First-principles data

1. AsS2 (space group C2): r2SCAN+D3(BJ) theoretical band gap 1.90 eV
2. ZnGa2SiP4 (space group I-42m): r2SCAN+SOC volume 19.6 Å³ per atom
3. MgCd2Zn2Se5 (space group Imm2): DFT (r2SCAN) hole mass (harmonic mean over directions) 0.336 m_e
4. NaBiTe2 (space group R-3m): DD-r2SCANH+SOC theoretical band gap 0.90 eV
5. LuAt3 (space group Cmcm), on the lattice of LaAt3: HSE06+D3(BJ) lowest optical phonon at the zone centre (negative if imaginary) 18.71 cm⁻¹
6. cubic gallium(III) antimonide, pressurized to 4 GPa: DFT-PBEsol volume 26.7 Å³ per atom
7. ordered Ba2Sb0.25P0.75 (space group Amm2): hybrid DFT (HSE06) (remark: doubtful: the cell and its end members may not have kept one structure) energy of mixing from Ba2Sb and Ba2P in the I4/mmm structure 16.66 meV/atom
8. RbScZnBr6 (space group P312): DFT-PBEsol energy of formation -1.58 eV per atom
9. ordered In0.25Ga0.75As0.75Sb0.25 (space group P3m1): DFT-PBEsol energy of formation -0.19 eV per atom
10. hcp aluminium: GW (G0W0@PBEsol) (remark: doubtful: the k-mesh, or the interpolation on it, may be too coarse) density of states within about 0.2 eV of the Fermi level 0.410 states/eV per atom
11. Sc2NbVO7 (space group Cm): SOGGA largest spin moment on one atom 1.520 μB
12. copper dialuminide (space group P2_1/m): DFT (r2SCAN) mean distance from the Cu site to its 12 nearest neighbours 2.708 Å
13. Rh2CoAl3 (space group P-3m1): DFT (r2SCAN) density 7.577 g/cm³, mean distance to the nearest neighbour 2.509 Å, lattice constant a 4.144 Å, lattice constant c 5.093 Å, mean distance from the Rh site to its 8 nearest neighbours 2.546 Å
14. ordered In0.6Al0.4P0.6Sb0.4 (space group R3m), lattice fixed to that of In3Al2P3As2: DFT (r2SCAN) mean distance to the nearest neighbour 2.460 Å, mean distance from the Sb site to its 4 nearest neighbours 2.612 Å
15. ordered Cd0.5Zn0.5Te (space group P3m1): DFT-PBEsol theoretical band gap 0.70 eV
16. Nb4N5 (space group I4/m): MACE-MPA-0 (machine-learned potential) lowest optical phonon at the zone centre (negative if imaginary) 85.39 cm⁻¹
17. WSSe (space group P-3m1), -1.6% (0001) biaxial strain: r2SCAN+D3(BJ) strain normal to the (0001) plane 0.645 %
18. Ca2AgInSe4 (space group I-42m): PET-OMAD-S (machine-learned potential) shear modulus (Hill average) 4.32 GPa, Young's modulus (Hill average) 12.52 GPa, elastic constant C11 45.49 GPa, elastic constant C12 39.91 GPa, elastic constant C13 36.37 GPa, elastic constant C33 46.20 GPa
19. titanium(IV) oxide (space group C2/m), lattice fixed to that of ZrO2: DFT (r2SCAN) theoretical band gap 2.25 eV [experiment: unstrained TiO2 (phase not stated): band gap 3.2 eV (pure)]
20. Ti6PtSn (space group Pm-3): DFT-PBEsol (remark: without LO-TO splitting) top optical phonon 321 cm⁻¹
21. VTaC (space group R3m): DFT (r2SCAN) (remark: without LO-TO splitting) top optical phonon 682 cm⁻¹
22. CuRh2Zn (space group I-4m2): SevenNet-0 (machine-learned potential) shear modulus (Hill average) 43.64 GPa, Young's modulus (Hill average) 122.2 GPa, elastic constant C11 224.2 GPa, elastic constant C12 187.3 GPa, elastic constant C13 193.1 GPa, elastic constant C33 248.3 GPa
23. LuScV2O8 (space group I-4): DFT (r2SCAN) highest zone-centre vibration of the computed cell 839.8 cm⁻¹, energy of mixing from LuVO4 and ScVO4 in the I41/a structure 5.958 meV/atom
24. yttrium orthoscandate (space group Imma): GW (G0W0@r2SCAN) theoretical smallest direct gap 5.622 eV